{"compound": "dissociation of adsorbed SiHCl₃ into adsorbed SiCl₃ and H on CO-precovered Co/Si-terminated CoSi(100) (3.4 CO/nm²)", "system": "1.17 nm² surface supercell", "method": "rev-vdW-DF2", "remark": "this method missed its lab check on clean surfaces' barriers; an earlier saddle may be higher; the clean surface's value is doubtful", "difference in gas-referenced transition-state energy between the covered and clean surfaces (covered − clean) [eV]": 0.21}
{"compound": "α-cristobalite SiO₂(101) surface with 4.9 single silanols/nm²", "system": "etch step (*O)SiF2(CH3) + HF(g) + NH3(g) → *OH + NH3(g) + SiF3(CH3)(g) (HF breaking the last Si-O back bond, with NH3 as the proton's relay), 1.63 nm² supercell", "method": "r2SCAN+rVV10", "remark": "the saddle covers only a later part of the step; charges from the smooth valence density", "QTAIM charge of the reacting O atom in the transition state [e]": -1.52, "QTAIM charge of the reacting Si atom in the transition state [e]": 3.14, "QTAIM charge of the reacting F atom in the transition state [e]": -0.85, "QTAIM charge of the reacting N atom in the transition state [e]": -1.30}
{"compound": "single Sb atom adsorbed on monolayer WSe₂", "method": "PBEsol", "remark": "the same calculation in r2SCAN+rVV10 missed its lab check on barriers; a closer site of lower spin may have been missed", "activation energy for adatom hopping along the easiest direction [eV]": 0.038}
{"compound": "GaSb", "space_group": "F-43m", "system": "in uniaxial strain normal to (100), lateral lattice held", "method": "r2SCAN", "lowest normal-mode frequency of a small supercell at tensile strain ε = 27% (centre-of-mass translations omitted, negative for an unstable mode) [THz]": 1.41}
{"compound": "alpha-Al2O3", "space_group": "R-3c", "system": "Ge on Al's site next to interstitial O, charge 0, spin 1/2, about C1 symmetry, nucleus: Al with 7 O at 1.87 to 2.12 Å, 2.01 Å from the atom with the most spin", "method": "HSE06", "remark": "this charge is never the stable one", "quadrupole coupling constant CQ(²⁷Al) [MHz]": -2.27, "electric field gradient asymmetry parameter": 0.58, "Voronoi spin population of the atom [electrons]": -0.007, "s contribution to the site's PAW-sphere spin magnetisation [electrons]": -0.003, "p-orbital spin population in the atom's PAW sphere [electrons]": -0.003, "Nd↑ − Nd↓ in the atom's PAW sphere [electrons]": -0.001}
{"compound": "bixbyite indium oxide", "system": "indium–oxygen divacancy, 6-coordinate In site, mean In–O bond length 2.19 Å, spin-only moments 2 μB (charge +3) and 1 μB (charge +2)", "method": "HISS", "remark": "the same atoms are lower as another defect; such barriers missed their lab check, and real ones can be far lower", "height of the crossing point above the initial-state minimum in the configuration coordinate diagram, electron capture at q = +3 [eV]": 0.42, "Marcus electron-capture barrier, q = +3 [eV]": 0.44}
{"compound": "CH₃CH(CH₃)OH* → CH₃CH(CH₃)O* + H* on Cp-precovered Mo(110) (2.3 Cp/nm²)", "system": "1.75 nm² surface supercell", "method": "r2SCAN+rVV10//rev-vdW-DF2", "remark": "the same calculation in rev-vdW-DF2 missed its lab check on clean surfaces' barriers", "activation barrier relative to the adsorbed reactant [eV]": 0.26}
{"compound": "a-InGaZnO (In:Ga:Zn = 10:1:1)", "system": "O atom (neighbours Ga at 1.87 Å (which has 4 O), Zn at 2.07 Å (5 O), In at 2.18 Å (5 O), In at 2.18 Å (6 O)), non-defective cell, melt-quench realization 5, spectrum broadened by 1 eV, photon energies calibrated using the experimental ZnO peak", "method": "LAK with a full core hole on r2SCAN geometries", "remark": "not checked against measurements; a learned potential made the glass", "O K-edge absorption cross section at the 1st of 3 peaks [Mb]": 1.16, "O K-edge XANES peak height (absolute cross section, 2nd of 3 peaks) [Mb]": 0.38, "photoabsorption cross-section σ at the 3rd of 3 O K-edge peaks [Mb]": 0.40}
{"compound": "O-vacancy defect near the Hf₀.₅Zr₀.₅O₂(100) (orthorhombic)/SiO₂ (amorphous) interface", "system": "0.3 Å into the orthorhombic Hf0.5Zr0.5O2 from interface 2, total charge 0, reaction: the O vacancy + H2 → 2 H on its cations", "method": "r2SCAN+rVV10 + transition-state theory with a kT/h prefactor", "remark": "one path at one site in one model; may include a change elsewhere in the stack; not checked against measurements", "log10 of the forward rate constant (s⁻¹) from the ZPE-corrected barrier at 125 °C": 0.3, "log10 of the forward rate constant (s⁻¹) from the ZPE-corrected barrier at 400 °C": 5.7, "log10 of the backward rate constant in s⁻¹, including ZPE correction, at 125 °C": -3.8, "log10 of the backward rate constant in s⁻¹, including ZPE correction, at 400 °C": 3.3}
{"compound": "gas-phase conversion of MoCl₂F₄ to MoCl₃F₃ via protonolysis by HCl with release of HF", "method": "transition-state theory with Eckart tunneling on ωB97M-V//ωB97X-D3(BJ)", "remark": "this method missed its lab check on rates", "log10 of the high-pressure-limit rate constant (cm³ molecule⁻¹ s⁻¹) at 100 °C": -25.7, "log10 of the high-pressure-limit rate constant (cm³ molecule⁻¹ s⁻¹) at 200 °C": -23.1, "log10 of the high-pressure-limit rate constant (cm³ molecule⁻¹ s⁻¹) at 300 °C": -21.4, "log10 of the high-pressure-limit rate constant (cm³ molecule⁻¹ s⁻¹) at 400 °C": -20.2}
{"compound": "3C-silicon carbide", "system": "defect pair of substitutional B on the C site and substitutional B on the C site, 3C polytype, charge -1, spin 1/2, about C2v symmetry, nucleus: Si with 2 C at 1.88 Å and 2 B at 1.96 to 1.97 Å, 1.96 Å from the atom with the most spin", "method": "HSE06", "remark": "the isotropic part lacks core polarization", "²⁹Si isotropic hyperfine coupling constant [MHz]": 28.1, "²⁹Si anisotropic hyperfine parameter b (with A∥ = a + 2b) [MHz]": -26.6}
{"compound": "wurtzite aluminum nitride", "system": "substitutional Hf on the Al site, charge 0, spin 1/2, about Cs symmetry, nucleus: Al with 4 N at 1.87 to 1.90 Å, 5.27 Å from the atom with the most spin", "method": "r2SCAN on HSE06 geometries", "remark": "the isotropic part lacks core polarization", "²⁷Al isotropic hyperfine coupling constant [MHz]": 19.4, "axial part b of the aluminum-27 hyperfine interaction (A∥ = A_iso + 2b) [MHz]": 1.00}
{"compound": "the reaction Rh(PF3)* → Rh* + PF3* on Rh(100)", "method": "RPBE//rev-vdW-DF2", "remark": "this method puts whole depositions too far uphill; a ligand is bound by another atom than usual", "ΔE_rxn (species adsorbed separately) [eV]": -0.32}
{"compound": "monoclinic hafnium oxide", "system": "defect pair of substitutional Nb on the Hf site and substitutional Zr on the Hf site, Q = -1, S = 1, ~C1", "method": "DD-PBE0 on HSE06 geometries", "combined contribution of all hafnium atoms to the net spin magnetisation [electrons]": 0.08, "combined contribution of all niobium atoms to the net spin magnetisation [electrons]": 1.48, "combined contribution of all oxygen atoms to the net spin magnetisation [electrons]": 0.42, "combined contribution of all zirconium atoms to the net spin magnetisation [electrons]": 0.02}
{"compound": "Ta substituting for Mo in an isolated 2H-MoS₂ monolayer biaxially compressed by 2%", "method": "rev-vdW-DF2", "remark": "a lower bound, as the guest's own compounds aren't counted; not checked against measurements", "E_form of the neutral defect, Mo-rich, Ta reference: bcc bulk [eV]": -0.04, "E_form of the neutral defect, S-rich, Ta reference: bcc bulk [eV]": -2.68}
{"compound": "reactant complex of the gas-phase silylation Cu(P(CH3)3)(acac) + Si2H6 → Cu(P(CH3)3)(SiH3) + SiH3OC(CH3)(CHC(CH3)(O))", "system": "singlet; acac: acetylacetonate", "method": "ωB97M-V//ωB97X-D3(BJ)", "remark": "not checked against measurements", "298 K enthalpy referenced to the isolated reactants [kJ mol⁻¹]": -28.1}
{"compound": "diamond cubic silicon", "space_group": "Fd3̄m, cubic", "system": "defect pair of substitutional Pt and the Li interstitial, M_tot = 0 μ_B at q = +1, M_tot = 1 μ_B at q = 0", "method": "HSE06", "remark": "the spin is unsure", "ΔQ in the one-dimensional configuration coordinate diagram (+1/0) [amu^½ Å]": 1.50, "maximum ionic displacement between the +1 and 0 charge states [Å]": 0.09}
{"compound": "wurtzite GaN alloyed with Li and Nb at 4.17% and 4.17% of the cation sites, respectively", "system": "stress-free, single Ga₄₄Li₂Nb₂N₄₈ special quasirandom structure, collective polarization reversal through the hexagonal-BN-like intermediate", "method": "HSE06 on r2SCAN+rVV10 geometries", "remark": "not checked against measurements", "activation barrier for ferroelectric switching [meV per formula unit]": 384.3}
{"compound": "a-InGaZnO (In:Ga:Zn = 3:1:1)", "system": "In atom (bonded to 5 O and 1 H; to 6 O without the defect; 2.00 Å from the defect) at interstitial H (charge -1; as H on metal; nearest metals In at 1.9 Å, In at 2.0 Å, Zn at 2.7 Å, Ga at 2.9 Å and In at 3.4 Å)", "method": "LAK on r2SCAN geometries", "remark": "such values missed their lab check, which had only other elements; a learned potential made the glass; usually not the lowest form at this charge", "QCC C_Q for In-115 [MHz]": 184}
{"compound": "amorphous TiSi2O6", "system": "one N2 molecule, at one cell's bottleneck, in a ring of 1 Ti, 7 Si and 8 O atoms, centred 1.7 Å from the nearest atom of the undisturbed glass, closest contact N to O 2.64 Å", "method": "transition-state theory on r2SCAN+rVV10", "remark": "not checked against measurements; a learned potential made the glass; uncertain by an order of magnitude or more; a real film may be far more permeable", "log10 permeability coefficient (mol m⁻¹ s⁻¹ Pa⁻¹) for that cell at 25 °C, dilute gas": -32.7, "log10 permeability coefficient (mol m⁻¹ s⁻¹ Pa⁻¹) for that cell at 200 °C, dilute gas": -26.3, "log10 permeability coefficient (mol m⁻¹ s⁻¹ Pa⁻¹) for that cell at 400 °C, dilute gas": -23.0, "log10 permeability coefficient (mol m⁻¹ s⁻¹ Pa⁻¹) for that cell at 900 °C, dilute gas": -19.5}
{"compound": "transition state for diffusion of B into the Al-terminated θ-CuAl2(001) surface", "system": "θ_B = 1.4 atoms/nm², between the lowest energy minima in the depth ranges 0–2.15 Å and 2.15–5 Å", "method": "rev-vdW-DF2", "maximum atomic displacement d_max in the host [Å]": 0.55, "host-lattice distortion energy E_dist [eV]": 0.90}
{"compound": "gaseous MnH(CO)", "system": "name: carbonylhydridomanganese", "method": "G0W0@ωB97X-D3(BJ)//ωB97X-D3(BJ)", "remark": "not checked against measurements", "EB of occupied level 1 (numbered from the HOMO, degenerate levels grouped) [eV]": 7.0, "EB of occupied level 2 (numbered from the HOMO, degenerate levels grouped) [eV]": 9.7, "EB of occupied level 3 (numbered from the HOMO, degenerate levels grouped) [eV]": 10.1, "EB of occupied level 4 (numbered from the HOMO, degenerate levels grouped) [eV]": 10.8, "EB of occupied level 5 (numbered from the HOMO, degenerate levels grouped) [eV]": 11.0, "EB of occupied level 6 (numbered from the HOMO, degenerate levels grouped) [eV]": 11.6}
{"compound": "amorphous Ga-Zn oxide (Ga:Zn = 1:1)", "system": "O atom (bonded to 2 Ga and 1 Zn; 2.04 Å from the defect) at an O vacancy (charge +2; the missing O was bonded to 2 Ga and 2 Zn; nearest metals Ga at 1.9 Å, Zn at 2.2 Å, Zn at 2.3 Å, Ga at 3.3 Å and Zn at 3.6 Å)", "method": "LAK on r2SCAN geometries", "remark": "such values missed their lab check; a learned potential made the glass; includes a lasting rearrangement of the glass", "C_Q(¹⁷O) [MHz]": 5.75}
{"compound": "ferroelectric lithium niobate", "space_group": "R3c, rhombohedral", "system": "substitutional Mn on the Li site", "method": "DD-RSH-CAM", "nearest-neighbour Mn–O distance, charge state 0 [Å]": 2.09, "displacement of Mn from the lattice site in charge state 0 [Å]": 0.04, "nearest-neighbour Mn–O distance, charge state -2 [Å]": 2.07, "displacement of Mn from the lattice site in charge state -2 [Å]": 0.05}